HgF₂ (P4₂/mnm, No. 136) by DFT-HSE06 -> electron band mass 0.38 m0
Hf₂ReRh (P4/mmm, No. 123) by rSCAN (remark: doubtful) -> average Fermi velocity 4.875 10⁵ m/s
AgCo₂SbTe₄ (I4̄2m, No. 121) by SevenNet-l3i5 (machine-learned potential) -> enthalpy of formation 0.11 eV per atom
Hf2MoPt (P4/mmm) by DFT-PBEsol -> enthalpy of formation -0.63 eV per atom
Zr₂MnZn (P4/mmm, No. 123), at 5 GPa by DFT-r2SCAN -> relative volume change -3.409 %
Mn₂GeI₆ (C2/m, No. 12) by DFT (LDA) -> maximum local spin moment 4.289 Bohr magnetons
Na₅CuN₂ (I4/mmm, No. 139), +1% uniaxial strain along [001] by DFT (LDA) -> calculated bandgap energy 0.00 eV
IrRhZnAl (P4̄3m, No. 215) by DFT-r2SCAN -> electronic density of states near the Fermi level (within about 0.4 eV) 0.274 states/eV per atom, relative energy vs. F4̄3m ordering -6.069 meV per atom